the Zr-Nb-Bi compound ZrNb₂Bi (No. 129) was studied in DFT (r2SCAN), where its shear modulus equals 17 GPa and its Young's modulus equals 47 GPa.
the cobalt gallium carbide Co₅Ga₂C (No. 65) was studied in DFT (r2SCAN), where its shear modulus equals 65 GPa and its Young's modulus equals 175 GPa.
Within DFT (r2SCAN), Ta7Sb2Se (Pmm2) is found to have a shear modulus of 51 GPa and a Young's modulus of 122 GPa.
Within r²SCAN+rVV10, ordered ZnPdW₁.₅Mo₀.₅S₈ (No. 35) is found to have a shear modulus of 7 GPa and a Young's modulus of 19 GPa.